DFT results

r2SCAN predicts that orthorhombic Ni2AuCu (Cmmm, no. 65) has a density of states within about 0.2 eV of the Fermi energy of 0.792 states/eV per atom, a spin polarization around the Fermi energy of -60.17 %, a maximum atom-resolved spin moment of 0.608 μB, an unscreened plasma energy averaged over polarisation directions of 6.072 eV and an orientationally averaged ρλ figure of merit of 7.912 10⁻¹⁶ Ω m².
PBEsol predicts that tetragonal Ca2AgY (P4mm, no. 99) has an atomic volume of 30.8 Å³/atom.
PET-MAD-S 1.6 (machine-learned potential) gives rhombohedral HgPbF6 (R-3, no. 148) an atomic volume of 16.1 Å³/atom.
PBEsol gives TaNbCuAl3 (R3m) (remark: without LO-TO splitting) a maximum zone-center phonon frequency (no LO-TO splitting) of 545 cm-1.
r2SCAN+SOC gives CaNiSn3 (I4mm) an atomic volume of 23.7 Å³/atom.
HISS predicts that tetragonal Au4Ag3 (I4/mmm, no. 139) has a density of states within about 0.2 eV of the Fermi energy of 0.241 states/eV per atom.
HSE06 predicts that MnIrPtAl (F-43m) has a density of states within about 0.2 eV of the Fermi energy of 0.198 states/eV per atom, a spin polarization around the Fermi energy of 80.19 % and a maximum atom-resolved spin moment of 4.202 μB.
PET-OMat-S (machine-learned potential) gives monoclinic CaAs2 (P2_1/m, no. 11) a K0 of 45 GPa.